Calculated properties

- Bi8Se3S (space group P3m1): r2SCAN+D3(BJ) lattice parameter along the a axis 4.194 Å, unit-cell parameter c 23.99 Å, density 8.818 g/cm³, mean nearest-neighbour distance 2.985 Å